monoclinic La3GeS2 [C2/m, #12], C2/m-ordered; HSE06; DOS within ~0.4 eV of EF: 0.267 states/eV per atom
monoclinic Sn3Ge2Si7 [Cm, #8], uniaxially strained by +2.4% along [001]; r2SCAN; mean atomic volume: 23.9 Å³/atom
rhombohedral Zn2Cd5S6Se [R3m, #160]; PET-OMAD-S (machine-learned potential); formation energy: -0.66 eV atom⁻¹
V3C [Cmcm]; PBEsol (remark: doubtful: two programs disagree under PBEsol); reflectivity at 589 nm: 51.74 %; n(589 nm): 3.830; extinction coefficient k at 589 nm: 2.901; extinction coefficient k at 193 nm: 2.455
trigonal Mo2HfSe8 [P-3m1, #164]; HSE06+D3; calculated Eg (direct): 0.884 eV; harmonic average of the effective mass of holes over crystal directions: 0.513 m_0
CrCu2Pd [Fm-3m]; LDA (VWN) (remark: not the ground state); DOS within ~0.2 eV of EF: 1.111 states/eV per atom; ⟨vF⟩: 2.455 10⁵ m/s; spin polarization near the Fermi level: 51.34 %; largest local magnetic moment (spin contribution): 3.079 Bohr magnetons
Zr2C3 [Cmcm]; LDA (remark: doubtful: it includes the strain energy of another functional's geometry); formation energy: -0.09 eV atom⁻¹
rhombohedral Zr4N3 [R3m, #160], (0001)-plane biaxial strain: +1.6%; LDA; mean atomic volume: 13.5 Å³/atom
orthorhombic HgSrGeSe4 [Ama2, #40]; LDA (remark: doubtful: it includes the strain energy of another functional's geometry); formation energy: -0.77 eV atom⁻¹
tetragonal NiPtFe2N [P4/mmm, #123]; HSE06; DOS within ~0.2 eV of EF: 0.277 states/eV per atom; spin polarization near the Fermi level: -44.17 %; largest local magnetic moment (spin contribution): 3.168 Bohr magnetons
CTe2 [Pbcn]; rVV10; mean atomic volume: 33.7 Å³/atom
rocksalt indium phosphide, (001)-plane biaxial strain: -1%; r2SCAN-L; DOS within ~0.2 eV of EF: 0.532 states/eV per atom; ⟨vF⟩: 6.527 10⁵ m/s; strain energy: 2.300 meV per atom; ⟨σ∥⟩ (tension positive): -1.808 GPa
GdMn2Si2 [I4/mmm]; PBEsol+SOC; DOS within ~0.2 eV of EF: 0.539 states/eV per atom; largest local magnetic moment (spin contribution): 6.723 Bohr magnetons; maximum on-site orbital magnetic moment (absolute value): 0.026 Bohr magnetons
rhombohedral In4Rh3 [R-3m, #166]; r2SCAN; reflectivity at 589 nm: 55.70 %; n(589 nm): 2.012; extinction coefficient k at 589 nm: 3.016; n(193 nm): 1.857; extinction coefficient k at 193 nm: 2.107
C6H8N10O10 [P-1], -0.8% biaxial strain in the (010) plane; r2SCAN+D3(BJ); strain energy: 0.154 meV per atom; ⟨σ∥⟩ (tension positive): -0.323 GPa
monoclinic Pb4SSe2Te [C2/m, #12], (001)-plane biaxial strain: -0.75%; PET-OMAD-S (machine-learned potential); strain energy: 0.803 meV per atom; ⟨σ∥⟩ (tension positive): -0.585 GPa
trigonal AsS (arsenic monosulfide) [P-3m1, #164]; GW (G0W0@r2SCAN) (remark: doubtful); calculated bandgap: 0.42 eV [experimental value: AsS (α-realgar, P21/c): band gap = 2.4 eV]
1T-VTe2 [P-3m1], -0.5% uniaxial strain along [0001]; LDA; DOS within ~0.2 eV of EF: 0.833 states/eV per atom; ⟨vF⟩: 2.848 10⁵ m/s; spin polarization near the Fermi level: -1.46 %; largest local magnetic moment (spin contribution): 0.475 Bohr magnetons; M_orb for the most magnetic atomic species: 0.000 Bohr magnetons
AuCuIn2Bi4 [P3m1]; LDA (remark: doubtful); DOS within ~0.2 eV of EF: 0.489 states/eV per atom
rhombohedral SrPb4Te5 [R-3m, #166]; PBEsol; mean atomic volume: 34.1 Å³/atom
orthorhombic InZn5Sc6 [Cmmm, #65]; r2SCAN; calculated bandgap: 0.00 eV
hexagonal ZnMn6Ge [P-6m2, #187]; PET-OMat-S (machine-learned potential); formation energy: 0.00 eV atom⁻¹
rhombohedral CuN2 [R-3m, #166], cell parameters taken from CuO2; LDA; DOS within ~0.2 eV of EF: 0.463 states/eV per atom; ⟨vF⟩: 3.846 10⁵ m/s
tetragonal Fe2UP2 [P4/nmm, #129]; MACE-MPA-0 (machine-learned potential) (remark: without LO-TO splitting); top zone-centre optical mode: 363 cm^-1
monoclinic H4FeO2Br2 [C2/m, #12]; HSE06; magnetic moment: 0.44 μB per atom
double perovskite MoMnBa2O6 [Fm-3m, #225]; HSEsol; calculated bandgap: 1.56 eV
monoclinic Cs2Te5 [C2/m, #12]; PET-MAD-S 1.6 (machine-learned potential); formation energy: -0.71 eV atom⁻¹
tetragonal Ni3Mn2 [I4/mmm, #139]; MACE-MPA-0 (machine-learned potential) (remark: not the ground state; doubtful: it relaxed to a cell whose proportions differ from the given one's by over 8%); second-order elastic constant C11: 157.2 GPa; second-order elastic constant C12: 162.8 GPa; second-order elastic constant C13: 128.9 GPa; second-order elastic constant C33: 208.5 GPa; second-order elastic constant C44: 104.3 GPa
Ga5N2PAs2 [Imm2]; PET-MAD-S 1.6 (machine-learned potential); bulk modulus: 96 GPa
Ir5Ni3 [I-4m2]; CHGNet 0.3.0 (machine-learned potential); mean atomic volume: 13.2 Å³/atom
Cu2HgSiO4 [Pmn21], -2.25% uniaxial strain along [010]; BEEF-vdW; mean atomic volume: 12.7 Å³/atom
MnPd2Sn [Fm-3m]; r2SCAN; formation energy: -0.54 eV atom⁻¹